Simulation summary

| Compound | Space group | Theory | Remark | Result |
|---|---|---|---|---|
| CuV2Te4 | Pm | r²SCAN | - | imaginary part of the interband dielectric function averaged over 800–2500 nm 11.8; average C_abs/V of a small sphere in water (λ = 700–1350 nm) 6.5 μm² per μm³; average C_abs/V of a small sphere in water (λ = 400–700 nm) 13.0 μm² per μm³ |
| BiSb2Te3 | P-3m1 | rev-vdW-DF2 | - | D_calc 6.95 g/cm3; formation energy with respect to competing phases 2 meV per atom; electronic density of states at the Fermi level N(EF) 0.02 per eV per atom |
| MnNiSn | F-43m, #216 | G0W0@PBEsol | - | electron lifetime at 2 eV (G0W0 on PBEsol) 4.6 fs; electron inelastic mean free path at 2 eV (G0W0 on top of PBEsol) 1.8 nm; electron inelastic mean free path at 5 eV (G0W0 on top of PBEsol) 1.3 nm; PBEsol+G0W0 quasiparticle lifetime of holes 2 eV below the Fermi level 3.4 fs; hot-hole inelastic scattering length at 2 eV by G0W0 starting from PBEsol 0.4 nm; PBEsol-based G₀W₀ electron inelastic mean free path ratio (majority over minority spin) at 2 eV 6.8 |
| Ba2MgTiO5 | Ima2 | r²SCAN+U | - | atomic volume 15.0 Å³/atom |
| Y5Mo2O12 | C2/m | r²SCAN | the magnetic order is undecided | net magnetization 0.05 μB per atom |
| In2Ga3As3S3 | Pmm2, #25 | r²SCAN | - | D_calc 4.61 g/cm3; formation energy with respect to competing phases 27 meV per atom; cohesive energy 3.36 eV atom⁻¹ |
| CaPd2P2 | I4/mmm, #139 | r²SCAN | - | phonon-limited resistivity at 300 K along the most conductive direction (r2SCAN, with any spin-orbit correction) 11.77 uOhm cm |
| YCrTeO6 | P-31c | r²SCAN+U | - | formation enthalpy -2.41 eV atom⁻¹ |